Simulation summary

- PbGa2CaO6 (R-3), at 3 GPa: r2SCAN conduction-band effective mass 0.40 m_0
- TaScSe2Te2 (P-6m2): PBE+D3(BJ) enthalpy of formation -0.7 eV per atom
- Sc2TeSe (P3m1), -2.25% uniaxial strain along [1-100], other dimensions held: r2SCAN DOS near EF (about ±0.4 eV) 0.539 states/eV per atom
- Sc3P2 (P4/m), -1% biaxial strain in the (001) plane: SevenNet-l3i5 (machine-learned potential) ΔE vs. the undeformed cell 2.029 meV atom⁻¹, ⟨σ∥⟩ (tension positive) -1.726 GPa
- Al2Zr4CO (P-3m1): PBE (remark: doubtful: it includes the strain energy of another functional's geometry) enthalpy of formation -1.1 eV per atom
- FeNbAs2Cl2 (P-6m2): PBE+D3(BJ) cell volume per atom 18 Å³/atom
- SnSiO4 (I-4): PBE theoretical E_gap 3.2 eV
- TiReS4 (P-6m2): LDA (remark: doubtful: it includes the strain energy of another functional's geometry) enthalpy of formation -1.1 eV per atom